[PBE+D3(BJ)] rhombohedral barium carbonate [R3m, #160], +4.5% uniaxial strain along [0001]: electron effective mass = 0.85 electron masses
[r2SCAN meta-GGA] NaN3 [R-3m]: electron effective mass = 1.50 electron masses
[GGA-PBE] rutile HfO2 [P42/mnm]: electron effective mass = 0.76 electron masses
[rev-vdW-DF2] tetragonal Cd2STe [P-4m2, #115]: electron effective mass = 0.05 electron masses